First-principles data

We ran HSE06 hybrid DFT on a neutral indium monovacancy (V_In) (site 2 of 2) in CuIn2Se3Cl (No. 1) (cell size N_atoms = 35) (remark: doubtful) and found that its calculated largest spacing between adjacent energy levels near the Fermi level is 1.099 eV.
When a ruthenium-for-iron substitution (Ru_Fe) in iron trialuminide (No. 136) (substituted fraction x = 1/8) is calculated with M05-2X, the calculated largest spacing between adjacent energy levels near the Fermi level is 2.194 eV and the calculated occupied-unoccupied gap is 2.194 eV.
When a calcium-for-cadmium substitution (Ca_Cd) in cadmium indate (No. 141) (substituted fraction x = 1/4) is calculated with HSE06 hybrid DFT, the calculated largest spacing between adjacent energy levels near the Fermi level is 2.751 eV and the calculated occupied-unoccupied gap is 2.751 eV.
We ran DFT (PBEsol) on Cd substituting for Sc in Na3ScF6 (P21/c) (1 in 4) and found that its calculated largest spacing between adjacent energy levels near the Fermi level is 5.724 eV and its calculated occupied-unoccupied gap is 0.000 eV.
We ran DFT-LDA on a neutral chlorine monovacancy (V_Cl) (site 1 of 2) in Na2LiIrCl6 (No. 146) (cell size N_atoms = 40) and found that its calculated largest spacing between adjacent energy levels near the Fermi level is 0.742 eV and its calculated occupied-unoccupied gap is 0.742 eV.
We ran DFT-LDA on Sc4InGaN6 (No. 6) and found that its calculated largest spacing between adjacent energy levels near the Fermi level is 0.677 eV and its calculated occupied-unoccupied gap is 0.677 eV.
We ran r²SCAN+D3(BJ)-ATM on ZnIn2S2Se2 (P1) and found that its calculated largest spacing between adjacent energy levels near the Fermi level is 1.683 eV and its calculated occupied-unoccupied gap is 1.683 eV.
We ran TPSS on H2NiC2N4 (No. 58) (remark: doubtful) and found that its calculated largest spacing between adjacent energy levels near the Fermi level is 1.642 eV.
When an arsenic-for-oxygen substitution (As_O) (site 2 of 7) in β-magnesium pyrovanadate (7.14% As substitution) is calculated with r2SCAN meta-GGA, the calculated largest spacing between adjacent energy levels near the Fermi level is 0.878 eV and the calculated occupied-unoccupied gap is 0.594 eV.
When Cl substituting for I (3-fold site) in Zr6CI12 (R-3) (1 in 24) is calculated with HSE06 hybrid DFT, the calculated largest spacing between adjacent energy levels near the Fermi level is 1.192 eV and the calculated occupied-unoccupied gap is 0.645 eV.
When neutral interstitial chlorine (Cl_i) in RbLiTeCl6 (No. 149) (cell size N_atoms = 27) is calculated with DD-PBE0 (remark: doubtful), the calculated largest spacing between adjacent energy levels near the Fermi level is 3.664 eV.
When Rb2Li2ThO4 (No. 12) is calculated with SOGGA, the calculated largest spacing between adjacent energy levels near the Fermi level is 3.507 eV and the calculated occupied-unoccupied gap is 3.507 eV.
We ran r2SCAN meta-GGA on an yttrium-for-scandium substitution (Y_Sc) (site 3 of 3) in Sc5AlN6 (No. 164) (substituted fraction x = 1/20) and found that its calculated largest spacing between adjacent energy levels near the Fermi level is 0.483 eV and its calculated occupied-unoccupied gap is 0.483 eV.
We ran revPBE0 on Ga7P3AsSb3 (P1) and found that its calculated largest spacing between adjacent energy levels near the Fermi level is 0.768 eV and its calculated occupied-unoccupied gap is 0.768 eV.
When anatase TiO2 (I41/amd) is calculated with B3LYP, the calculated largest spacing between adjacent energy levels near the Fermi level is 3.948 eV and the calculated occupied-unoccupied gap is 3.948 eV. Experiment gives it a band gap of 3.26 eV (anatase).
We ran DFT-LDA on a neutral copper monovacancy (V_Cu) in KCuTe (No. 187) (cell size N_atoms = 24) (remark: doubtful) and found that its calculated largest spacing between adjacent energy levels near the Fermi level is 0.492 eV.
When an indium-for-manganese substitution (In_Mn) in a sheet of HMnCl3 (substituted fraction x = 1/6) is calculated with DFT (PBEsol) (remark: not the ground state), the calculated largest spacing between adjacent energy levels near the Fermi level is 0.598 eV and the calculated occupied-unoccupied gap is 0.445 eV.
When SnSi15 (No. 8) is calculated with HSE06 hybrid DFT, the calculated largest spacing between adjacent energy levels near the Fermi level is 0.306 eV and the calculated occupied-unoccupied gap is 0.306 eV.
When a neutral oxygen monovacancy (V_O) (site 6 of 6) in MgCd3Zn2O6 (No. 8) (cell size N_atoms = 24) is calculated with HSE06 hybrid DFT, the calculated largest spacing between adjacent energy levels near the Fermi level is 1.579 eV and the calculated occupied-unoccupied gap is 1.579 eV.
We ran HSE06 hybrid DFT on a neutral phosphorus monovacancy (V_P) (site 3 of 4) in Al5P4Sb (No. 8) (cell size N_atoms = 50) and found that its calculated largest spacing between adjacent energy levels near the Fermi level is 0.633 eV, its calculated occupied-unoccupied gap is 0.633 eV and its largest on-site spin moment is 0.119 Bohr magnetons.
When a neutral oxygen monovacancy (V_O) (site 4 of 4) in TiI2O7 (No. 36) (cell size N_atoms = 40) is calculated with HSE06 hybrid DFT, the calculated largest spacing between adjacent energy levels near the Fermi level is 3.228 eV and the calculated occupied-unoccupied gap is 3.228 eV.
When Zn5SSe2Te2 (Cm) is calculated with HSE06 hybrid DFT, the calculated largest spacing between adjacent energy levels near the Fermi level is 2.022 eV and the calculated occupied-unoccupied gap is 2.022 eV.
We ran r2SCAN meta-GGA on a bromine-for-selenium substitution (Br_Se) in RbNa2TaSe4 (No. 121) (substituted fraction x = 1/16) and found that its calculated largest spacing between adjacent energy levels near the Fermi level is 2.032 eV and its calculated occupied-unoccupied gap is 0.178 eV.
We ran LAK on a neutral Zn vacancy in MgBeZn2O4 (I-42m) (40-atom cell) and found that its calculated largest spacing between adjacent energy levels near the Fermi level is 2.830 eV and its calculated occupied-unoccupied gap is 0.000 eV.